First-principles data

At the r²SCAN+rVV10 level, a Cl atom (bonded to Hf of the surface) of intact adsorbed SiH3Cl on hydroxylated monoclinic HfO2(-111), with 2.3 terminal OH and 2.3 bridging OH per nm² (coverage 0.76 per nm²) (remark: partly dissociated, with a bond stretched by over 18%; at best metastable, as a reacted form is lower) shows a r(Cl_ads–Hf_surf) of 2.55 Å and a z − z(top heavy atom of the adsorbate-free surface) of 0.9 Å.